Computed values

Calculations on a Ga atom (bonded to 4 O; 3.65 Å from the defect) at an O vacancy holding one H (charge +1; as H on metal; the missing O was bonded to 2 Ga and 1 Zn; nearest metals Ga at 1.8 Å, Zn at 2.1 Å, Ga at 2.8 Å, Zn at 2.9 Å and Ga at 3.2 Å) in amorphous GaZnO_x (Ga/Zn = 1/1) with LAK on r2SCAN geometries (remark: such values missed their lab check; a learned potential made the glass) yield a quadrupole coupling C_Q of ⁷¹Ga of 12.2 MHz. Calculations on a Ga atom (bonded to 4 O; 3.66 Å from the defect) at an O vacancy (charge 0; the missing O was bonded to 2 Ga; nearest metals Ga at 1.6 Å, Ga at 1.7 Å, Ga at 2.6 Å, In at 3.3 Å and In at 3.5 Å) in amorphous In-Ga oxide (In:Ga = 1:2) with r2SCAN (remark: such values missed their lab check; a learned potential made the glass; the sign means little, as η is near 1) yield a quadrupole coupling C_Q of ⁷¹Ga of -13.4 MHz and a field-gradient asymmetry η of 0.99. Calculations on a Ga atom (bonded to 5 O; 3.99 Å from the defect) at an O vacancy (charge +2; the missing O was bonded to 3 Ga; nearest metals Ga at 1.9 Å, Ga at 2.2 Å, Ga at 2.3 Å, Ga at 3.0 Å and Ga at 3.5 Å) in amorphous GaZnO_x (Ga/Zn = 5/1) with LAK on r2SCAN geometries (remark: such values missed their lab check; a learned potential made the glass) yield a quadrupole coupling C_Q of ⁷¹Ga of -10.9 MHz. Calculations on a Ga atom (bonded to 4 O; 2.24 Å from the defect) at an O vacancy holding two H (charge 0; as two H on metals; the missing O was bonded to 2 Ga and 2 Zn; nearest metals Ga at 2.2 Å, Ga at 2.4 Å, Zn at 2.5 Å, Zn at 2.6 Å and Ga at 3.6 Å) in amorphous GaZnO_x (Ga/Zn = 2/1) with r2SCAN (remark: such values missed their lab check; a learned potential made the glass) yield a quadrupole coupling C_Q of ⁷¹Ga of -12.1 MHz and a field-gradient asymmetry η of 0.79. With r2SCAN with semicore states, we obtain for a Ga atom (bonded to 4 O at 1.83 to 1.85 Å) in Ga₂O₃ in the amorphous phase (defect-free, melt-quenched sample 6) (remark: such values missed their lab check; a learned potential made the glass; the sign means little, as η is near 1) a quadrupole coupling C_Q of ⁷¹Ga of -15.0 MHz. Calculations on a Ga atom (bonded to 4 O; to 5 O without the defect; 3.46 Å from the defect) at an O vacancy with one H 3.0 Å away (charge -1; as H on metal; the missing O was bonded to 3 Ga; the metals nearest to the vacant site are Ga at 1.4 Å, Ga at 1.7 Å, Ga at 2.2 Å, Ga at 3.5 Å and Ga at 3.5 Å) in amorphous In-Ga oxide (In:Ga = 1:5) with r2SCAN (remark: such values missed their lab check; a learned potential made the glass; metals trap two of the electrons, and in HSE06 such forms are almost never as stable as charge +1; includes a lasting rearrangement of the glass) yield a quadrupole coupling C_Q of ⁷¹Ga of -18.4 MHz and a field-gradient asymmetry η of 0.41. With r2SCAN with semicore states, we obtain for a Ga atom (bonded to 4 O at 1.83 to 1.89 Å) (the lower in coupling of 2 such) in a-InGaZnO (In:Ga:Zn = 1:4:1) (defect-free, melt-quenched sample 4) (remark: such values missed their lab check; a learned potential made the glass) a quadrupole coupling C_Q of ⁷¹Ga of 13.4 MHz.